MgSi(BO3)2 in R-3, No. 148 by r2SCAN meta-GGA -> magnetization M 0.0 μB per atom